rev-vdW-DF2 predicts that IrH(CO)4 on Ir(111) with 7.4 preadsorbed O atoms per nm² (1.61 nm² cell) (remark: an adsorbed state may be short-lived) has a shortest bond from adsorbate Ir to surface Ir of 2.79 Å, a shortest bond from adsorbate C to surface Ir of 1.96 Å, a shortest bond from adsorbate H to surface Ir of 1.72 Å, a longest Ir-C bond length within the adsorbate of 2.20 Å, a longest C-O bond length within the adsorbate of 1.17 Å and a Ir-H bond length within the adsorbate of 1.84 Å.